We ran LDA on SnGeSeTe in R3m (remark: without LO-TO splitting) and found that its highest zone-center phonon is 173 cm⁻¹.
When a (110)-oriented TiNbRu2 surface in P4/mmm (8.7 Å thick film) is calculated with GGA-PBEsol, the work function is 4.5 eV.
We ran GGA-PBEsol on Zn substituting for Al in Fe2AlO4 spinel in Fd-3m (1 in 4) (remark: doubtful) and found that its substitution energy is 3.5 eV.
We ran MACE-MPA-0 (machine-learned potential) on a neutral Y vacancy in LaYAl2O6 in R32 (40-atom cell, from the pure elements) and found that its formation energy is 11.1 eV.
We ran GGA-PBEsol on substitutional oxygen (OC) in a sheet of C (substituted fraction x = 1/32) and found that its calculated widest gap near the Fermi level is 0.573 eV and its calculated gap between filled and empty levels is 0.492 eV.
When Sn substituting for Sc in Ge2Sc2Te5 in P-3m1 (1 in 8) is calculated with LDA (remark: doubtful: it includes the strain energy of another functional's geometry), the substitution energy is 2.7 eV.
When As substituting for S (site 4 of 4) in HfSnS4 in P3m1 (6.25% As) is calculated with r2SCAN+rVV10 (remark: doubtful), the net spin moment of the cell is 0.376 μB and the largest spin moment on one atom is 0.109 μB.
When a (100)-oriented GeSiO4 surface in P-42_1m (8.5 Å thick film) is calculated with r²SCAN (remark: doubtful: it includes the strain energy of another functional's geometry), the surface energy is 1.3 J/m².
When germanium incorporated on the silicon sublattice (GeSi) (next to 6 Ni, 1 Pt and 6 Si) in PtNi3Si4 in R3 (12.5% Ge doping) is calculated with r²SCAN, the density of states within about 0.4 eV of the Fermi level is 0.347 states/eV per atom.
We ran LDA on InGa2AlO6 in R3 and found that its lattice constant a is 5.016 Å, its lattice constant c is 13.43 Å, its density is 6.420 g/cm³, its mean distance to the nearest neighbour is 1.912 Å and its mean distance from Ga to its 6 nearest neighbours is 1.993 Å.
When a (11-20)-oriented PdTeSe surface in P3m1 (9.8 Å thick film) is calculated with r²SCAN, the work function is 4.7 eV.
We ran PET-OMat-S (machine-learned potential) on La2Al3Ru in R-3m and found that its formation energy is -0.5 eV per atom.